* titanium monosilicide (Pnma), single Ti self-diffusion hop by the vacancy mechanism, migration path of 3.23 Å, initial-to-final site vector (0.15, 0.5, 0.5) in crystal coordinates: r²SCAN (remark: not checked against measurements) migration barrier 3.51 eV
* Br atom elimination from ZrClBr2 upon gas-phase electron capture to leave the ZrClBr⁻ anion: CCSD(T)//ωB97X-D3(BJ) (remark: not checked against measurements; a ground state's spin is unsure) E_th (thermochemical, 0 K) 2.97 eV
* elementary step CH2N* → HCN* + H* on the N-terminated (10-11) surface of ε-phase TaN: harmonic transition-state theory on RPBE//rev-vdW-DF2 log10(k_f/s⁻¹) at 200 °C 7.7, log10(k_f/s⁻¹) at 300 °C 8.7, log10(k_f/s⁻¹) at 400 °C 9.5, log10 of the site-normalized backward rate constant in s⁻¹ at unit coverages, 300 °C 2.0
* gas-phase bond fission of GaF2Br yielding GaF2 + Br: PBE0-D3(BJ)//ωB97X-D3(BJ) (remark: not checked against measurements) bond dissociation energy (BDE) at 0 K 3.52 eV
* MoO3 on the (321) surface of molybdenum: rev-vdW-DF2 minimum Mo-Mo bond length between adsorbate and surface 2.66 angstrom, shortest O-Mo distance (adsorbate O, surface Mo) 1.99 angstrom, longest Mo–O bond in the adsorbed species 1.97 angstrom
* dissociation of adsorbed AlH(CH3)2 into Al(CH3)2* and H* on Al-terminated Al3Ti(110): rev-vdW-DF2 (remark: this method missed its lab check) E_TS − E_IS, with the adsorbed reactant as initial state 0.39 eV, transition-state energy referenced to the vapor-phase reactant -1.10 eV
* a free-standing (100) film of 6 cation layers cut from rock salt (Fm-3m) ZnO, bare: r2SCAN on r2SCAN+rVV10 geometries (remark: not checked against measurements) surface energy σ (mean of both faces) 0.8 J m⁻², relative energy (bulk P63mc wurtzite taken as zero) 359.1 meV per cation, energy of the crystal that it was cut from relative to the bulk wurtzite (P63mc) phase 203.3 meV per cation, magnitude of the vacuum-level step across the film 0.01 eV
* the gas-phase dissociative ionization e⁻ + AlMe2(NH3) → AlMe(NH3)⁺ + CH3 + 2 e⁻: r2SCAN-D4//ωB97X-D3(BJ) (remark: not checked against measurements) E_th (thermochemical, 0 K) 8.43 eV
* one excess H2O in molecular or dissociated (2 OH) form in a-InGaZnO (In/Ga/Zn = 3/1/1), at a site beside a void where it rests at charge 0 as two hydroxyls, with O bonded to In at 2.15 Å, In at 2.18 Å, Zn at 2.24 Å, and O bonded to In at 2.12 Å, In at 2.29 Å: HISS (remark: a learned potential made the glass; not checked against measurements, and a related check on crystals missed; one site in one model) energy difference ΔE (two hydroxyls minus intact molecule) -0.62 eV
* 2H-WS2 (P63/mmc) with As on 2.08% of the S sites (7.7×10²⁰ cm⁻³), bulk layered crystal, periodic array of neutral dopants, at the undoped r2SCAN+rVV10 lattice: r2SCAN+rVV10 (remark: not checked against measurements) mean linear eigenstrain of the cell -0.076 %, c-axis lattice strain upon cell relaxation -0.692 %, lattice strain perpendicular to the c axis upon cell relaxation 0.232 %, linear lattice strain per unit dopant concentration -1.00 Å^3, theoretical band gap change due to dopant-induced lattice strain alone -0.039 eV
* Al(CH3)3I* + Cu* → Al(CH3)2I* + Cu(CH3)* on Al-terminated θ-CuAl2(001): r2SCAN+rVV10//rev-vdW-DF2 (remark: this method puts whole depositions too far uphill; the surface itself rearranges) ΔE_rxn (species adsorbed separately) -0.31 eV
* amorphous phase of In-Ga-Zn-O with 4:1:1 cation stoichiometry, Ga atom (bonded to 5 O; 3.69 Å from the defect) at an O vacancy (charge +2; the missing O was bonded to 2 In and 2 Zn; nearest metals In at 2.0 Å, Zn at 2.4 Å, In at 2.7 Å, Zn at 2.8 Å and In at 3.4 Å): r²SCAN (remark: not checked against measurements; a learned potential made the glass; includes a lasting rearrangement of the glass; without the cell's charged background, about 0.2 eV higher per unit of positive charge; with the core hole its sign may differ) initial-state gallium 1s core-electron binding energy minus its mean value in the film without defects 0.63 eV, initial-state contribution to the Ga 1s binding energy shift, referenced to the same atom with no defect present 0.44 eV
* decomposition of surface-bound SiF to F* and Si* on Si-terminated NbSi2 (10-12): harmonic transition-state theory on r2SCAN+rVV10//rev-vdW-DF2 (remark: the same calculation in rev-vdW-DF2 missed its lab check on barriers; the surface itself rearranges) log10(k_f/s⁻¹) at 200 °C -1.0, log10(k_f/s⁻¹) at 300 °C 1.4, log10(k_f/s⁻¹) at 400 °C 3.1, log10 of the site-normalized backward rate constant in s⁻¹ at unit coverages, 300 °C 4.2
* Mg–Ga pair (neutral atoms, isolated), lowest-energy electronic solution found, vs. two non-interacting atoms: scalar-relativistic ωB97M-V (remark: not checked against measurements) pair interaction energy at an interatomic distance of 1.1 Å 40.36 eV, pair interaction energy at an interatomic distance of 1.2 Å 27.76 eV, pair interaction energy at an interatomic distance of 1.3 Å 19.67 eV, pair interaction energy at an interatomic distance of 1.4 Å 14.21 eV, pair interaction energy at an interatomic distance of 1.5 Å 10.38 eV, pair interaction energy at an interatomic distance of 1.6 Å 7.636 eV
* carborundum (P6_3mc), Ga_Si at the (4,4) quadruple Shockley stacking fault (4SSF) on (0001), 4H structure, stacking in Zhdanov notation toward the Si-polar face, net charge -1, ΔE = E(site) − E(bulk h site on the polar fault's lower-energy side): PBEsol on rescaled r2SCAN geometries (VASP) (remark: not checked against measurements; uncertain by about 0.01 eV from the potential step across the fault) site energy at 0.9 Å from the fault center toward the anion face (hexagonal stacking) 0.129 eV, segregation energy in a cubic-stacked layer 1.6 Å from the fault centre towards the cation face 0.192 eV
* germanium (100) surface, initially bare with p(2×2) buckled dimers, with 4.7 × 10¹⁴ H atoms/cm² adsorbed, reaction 1/2 H2(g) → H(surface), lateral cell area of 1.28 nm²: (RPA+rSE)@PBEsol//r2SCAN+rVV10 (remark: r2SCAN+rVV10 missed its lab check on metals) mean differential reaction energy over the range from zero to this coverage -0.59 eV